Computed values

1. CsAuHfS3 (space group Cmcm): HSEsol mean atomic volume 24 Å^3/atom
2. orthorhombic O16Sn5Zr3 (space group Cmmm, orthorhombic): r²SCAN mean atomic volume 12 Å^3/atom
3. Ti4TaN3 (space group R-3m): r²SCAN mean atomic volume 12 Å^3/atom
4. trigonal Al2GaNi2 (space group P-3m1, trigonal): PBEsol electron-phonon resistivity at 300 K 6 uOhm cm
5. cubic CaIn3N4(331) slab (space group P-43m, cubic): r²SCAN+rVV10 surface energy per unit area 1.2 J/m²
6. triclinic ordered GeSe0.75S0.25 (space group P-1, triclinic): r²SCAN+rVV10 net spin moment 0.0 Bohr magnetons per atom
7. tetragonal Al2PtRu(101) slab (space group P4/mmm, tetragonal): r²SCAN work function φ 4.6 eV
8. tetragonal BiNiY (space group P4_2/mmc, tetragonal): r²SCAN ΔEf -0.7 eV/atom
9. tetragonal Nb5Sb2Si (space group I4/mcm, tetragonal): Meep, on r²SCAN+rVV10 photomask dense-line image contrast 97.0 %, mask-induced best-focus difference between two pitches 5.2 nm
10. rhombohedral Bi3Sb6Sn (space group R3m, rhombohedral): r²SCAN+rVV10 rms Fermi velocity 6.79 10⁵ m/s, ωp,min over all directions 2.77 eV, resistivity × mean free path (ρλ) 34.2 10⁻¹⁶ Ω m², product of bulk resistivity and mean free path along the most favourable axis 30.2 10⁻¹⁶ Ω m², worst-axis ρλ product 46.7 10⁻¹⁶ Ω m², plasma frequency for light polarized along a 3.38 eV
11. monoclinic Cl2HP5Pt5S5 (space group Cc, monoclinic): r²SCAN ρ 6.07 g cm⁻³
12. Ag3TaTe4 (space group P-43m): r²SCAN+rVV10 ρ 6.57 g cm⁻³, decomposition energy (negative if stable) 0 meV/atom, energy of cohesion 3.70 eV/atom
13. vacancy-ordered double perovskite cesium tin(IV) chloride: r²SCAN ρ 3.45 g cm⁻³, decomposition energy (negative if stable) -85 meV/atom, energy of cohesion 3.18 eV/atom
14. rhombohedral ordered SnSb0.2As0.8 (space group R-3m, rhombohedral): r²SCAN ρ 6.79 g cm⁻³, decomposition energy (negative if stable) 43 meV/atom, energy of cohesion 3.06 eV/atom, N(EF) 0.38 per eV per atom
15. trigonal AlB2NP2 (space group P3m1, trigonal): r²SCAN net spin moment 0.0 Bohr magnetons per atom
16. orthorhombic C3Ca2MgO9 (space group Pnma, orthorhombic): r²SCAN computed direct band gap 5.76 eV